- trigonal Al3PAs2 (P3m1, no. 156), uniaxial strain ε = +2% along [1-100]: GFN1-xTB (tight binding) average volume per atom 22 Å³ per atom
- tetragonal Rb2SeBr4 (I4/mmm, no. 139), +1% biaxial strain parallel to (110): DD-RSH-CAM calculated bandgap 4.4 eV
- monoclinic NaLiH4O2BrI (Pm, no. 6), at 2 GPa: DFT (PBEsol) εs 7
- tetragonal Al4PAs2Sb (P-4m2, no. 115): hybrid DFT (HSE06) (remark: doubtful) direction-averaged hole mass mh (harmonic mean) 0.277 m0
- Mg2SiSe4 (Fd-3m): DFT (r2SCAN) calculated min. direct gap 0.587 eV
- tetragonal CuAuGa2S4 (I-4, no. 82): DFT (PBEsol) formation energy from the elements -0.5 eV per atom
- monoclinic TiHfTaGe6 (P2, no. 3), at 4.5 GPa: DFT (r2SCAN) (remark: without LO-TO splitting) ω_max(Γ) 292 cm⁻¹
- CdAg2TiS4 (I-4): MACE-MPA-0 (machine-learned potential) stiffness matrix element C44 19.90 GPa, Poisson's ratio (Voigt–Reuss–Hill average) 0.369, longitudinal sound velocity vl (polycrystalline) 3.857 km s⁻¹, transverse elastic wave velocity in the polycrystal 1.755 km s⁻¹, Debye temperature ΘD from the average sound velocity 203.5 K